Simulation summary

MACE-MPA-0+D3(BJ) (machine-learned potential) predicts that ordered Zr0.75Hf0.25O2 (P-4m2, No. 115) has an energy of formation of -3.61 eV per atom. DFT-PBEsol predicts that Co6GeSi5 (Pmm2, No. 25) (uniaxial [001] strain of -1.5%) has a net moment of 0.20 μB per atom. DFT-PBE predicts that TbCoGa (Pnma) has an energy of formation of -0.47 eV per atom. PBE+U gives B2CrO6Sc (R-3, No. 148) a largest spin moment on one atom of 2.960 μB. GFN1-xTB (tight binding) predicts that BN (boron nitride) (F-43m, No. 216) (biaxial ε∥ = +3%, (111) plane) has a calculated band gap of 8.81 eV. In experiments on unstrained BN (cubic, F-43m), the band gap is 6.4 eV. DFT-PBE gives TiCrC2 (R-3m) (remark: doubtful) a density of states within about 0.2 eV of the Fermi level of 0.505 states/eV per atom and a mean Fermi velocity of 2.762 10⁵ m/s. MACE-MPA-0 (machine-learned potential) predicts that CsMn2P2 (I4/mmm, No. 139) (+1.6% biaxial strain parallel to (001), zero out-of-plane strain) has an energy relative to the unstrained cell of 4.402 meV/atom and a mean in-plane stress, positive in tension of 1.990 GPa. PW91 gives CrMoO6 (P4mm, No. 99) (remark: doubtful: it relaxed to a cell whose proportions differ from the given one's by over 8%) an energy of formation of -1.72 eV per atom. PET-OMAD-S+D3(BJ) (machine-learned potential) predicts that BiSbSe3 (R3m) has a shear modulus (Hill average) of 24.69 GPa, a Young's modulus (Hill average) of 63.49 GPa, an elastic constant C11 of 81.50 GPa, an elastic constant C12 of 27.39 GPa, an elastic constant C13 of 39.30 GPa and an elastic constant C33 of 69.75 GPa. SevenNet-0 (machine-learned potential) predicts that Ge2O6SnTi (P4/mmm, No. 123) (remark: without LO-TO splitting) has a top optical phonon of 865 cm⁻¹. DFT-PBEsol gives CrF3 (chromic fluoride) (R-3c, No. 167) (FM state) a net moment of 0.75 μB per atom. MACE-MPA-0 (machine-learned potential) gives AlGaO3 (Pm-3m, No. 221) an energy of formation of -1.78 eV per atom. DFT-PBE gives Ga2AlPAs2 (I-4m2) (+2% biaxial strain in the (001) plane) (remark: without LO-TO splitting) a top optical phonon of 365 cm⁻¹. PET-MAD-S 1.6 (machine-learned potential) gives Cd2MgS3 (P63mc, No. 186) a volume of 24.5 Å³ per atom. PET-OMAD-S+D3(BJ) (machine-learned potential) gives GaN4ScY2 (P2/m, No. 10) (lattice fixed to that of Y2ScInN4) (remark: without LO-TO splitting) a top optical phonon of 591 cm⁻¹. DFT-PBEsol predicts that O8Ta2TiY (C2, No. 5) has an energy of formation of -3.05 eV per atom.